TlScTe2 (R-3m, rhombohedral) was studied in r2SCAN, where its magnetic moment per atom equals 0.00 μ_B/atom.